At the a learned potential (on structures that it relaxed and DFT didn't) level, Ba2CoO4 (Pnma) (ion: Cu, by: interstitial, directions: 1) shows a MLIP migration barrier of interstitial Cu along the lowest-energy path of 0.903 eV.
At the DFT (r2SCAN) level, hexagonal PrAg2Al3 (P6/mmm) shows an average volume per atom of 19 Å^3/atom.
According to hybrid DFT (HSE06), Ruddlesden–Popper Sr3Zr2O7 (Cmc21) has a calculated band gap of 5.3 eV.
At the DFT (r2SCAN) level, the (01-12) surface of GaGeO2 (R-3m) shows a γ_surf of 0.8 J m-2.
At the DFT (r2SCAN) level, V2Co21B6 (Fm-3m) shows a mass density of 8.37 g/cm3, a ΔE vs. competing phases of 40 meV per atom, a cohesive energy Ec of 5.19 eV atom⁻¹ and a DOS at EF of 0.71 per eV per atom.
At the DFT (r2SCAN) level, orthorhombic FeCoNi3 (Cmcm) shows a mass density of 8.93 g/cm3, a ΔE vs. competing phases of 25 meV per atom, a cohesive energy Ec of 4.75 eV atom⁻¹ and a DOS at EF of 0.60 per eV per atom.
At the DFT (r2SCAN) level, orthorhombic LaCu5Ga7 (Imm2) shows an elastic shear modulus of 55 GPa and an E of 140 GPa.
According to the study of adsorption in HSE06+D4 (starting from r2SCAN's structures), the (10-10) surface of Ta5Al3B (P63/mcm) has a ΔE_H* (HSE06+D4) of -1.03 eV, a HSE06-D4 adsorption energy of OH of -1.63 eV and a ΔΔE_ads(H − OH) with the D4-corrected HSE06 hybrid functional of 0.60 eV.
According to hybrid DFT (HSE06), monoclinic InAl7N8 (Cm) has a calculated band gap in the presence of spin-orbit coupling of 4.56 eV, a mass density of 3.94 g/cm3 and a ΔE vs. competing phases of 54 meV per atom.
At the r2SCAN+rVV10 level, orthorhombic Ba2ZnS3 (Pnma) shows an elastic shear modulus of 28 GPa and an E of 72 GPa.
According to DFT (PBEsol), rhombohedral Ti2CN (R-3m) has a bulk modulus of 286 GPa.
According to DFT (r2SCAN), orthorhombic PdGeS (Pca21) has an average volume per atom of 17 Å^3/atom.
According to r2SCAN+rVV10, Mg3Te2Se (Cmc21) has a magnetization M of 0.0 μB/atom.
According to DFT (r2SCAN), the (112) surface of Zr4Cu3 (I4/mmm) has a work function φ of 3.4 eV.
At the revTPSS level, rhombohedral HfZrN2 (R-3m) shows a mass density of 10.48 g/cm3 and a DOS at EF of 0.32 per eV per atom.
At the DFT (r2SCAN) level, the (0001) surface of CaNi2Ge (P63/mmc) (no spin) shows a γ_surf of 1.1 J m-2.
According to DFT (PBEsol), the (331) surface of NiGaAl (F-43m) (no spin) has a γ_surf of 1.6 J m-2.
According to hybrid DFT (HSE06), melilite-type Ca2CoSi2O7 has a calculated lowest direct bandgap of 4.52 eV, a mass density of 3.30 g/cm3 and a ΔE vs. competing phases of 16 meV per atom.
According to DFT (r2SCAN), orthorhombic PaSbO5 (Pmma) has a magnetization M of 0.0 μB/atom.
At the r2SCANh level, monoclinic BiGa7Al24N32 (Cm) shows a calculated band gap in the presence of spin-orbit coupling of 2.69 eV, a mass density of 4.31 g/cm3 and a ΔE vs. competing phases of 74 meV per atom.
According to r2SCAN+rVV10, a (10-14)-oriented surface of rhombohedral CrSe7F48 (R-3) (spin polarisation off) has a γ_surf of 0.1 J m-2.
At the DFT (r2SCAN) level, D03 FeCo3 shows a magnetization M of 2.1 μB/atom.
According to DFT (r2SCAN), RuNbO4 (I41md) has a bulk modulus of 249 GPa.
According to DFT (r2SCAN), trigonal CaLa2Cu2Pb2As4 (P-3m1) has a heat of formation of -0.8 eV atom⁻¹.